Computed values

Within hybrid DFT (HSE06), Mg substituting for Sc in BaSc2Pt2 (space group I4/mmm) (1 in 10) is found to have a density of states N(E) averaged over approximately EF ± 0.4 eV of 0.562 states/eV per atom.
Within DFT (r2SCAN), the (11-20) surface of mitrofanovite Pt3Te4 (space group R-3m) (6.0 Å film) is found to have a mean nearest-neighbor separation of 2.595 Å, a film thickness t from the outermost nuclear positions of 4.649 Å and a minimum nearest-neighbour distance of 2.579 Å.
Al_Pt (next to 6 Pt and 6 Rh) in monoclinic Rh5Pt7 (space group #12) (substitution level 1/21) was studied in hybrid DFT (HSE06), where its density of states N(E) averaged over approximately EF ± 0.4 eV equals 0.983 states/eV per atom.
Neutral C_i in tetragonal Mg2YSnN (space group #123) (30-atom supercell, referenced to the pure elements) was studied in hybrid DFT (HSE06) (remark: doubtful: it includes the strain energy of another functional's geometry), where its E_form equals 2.68 eV.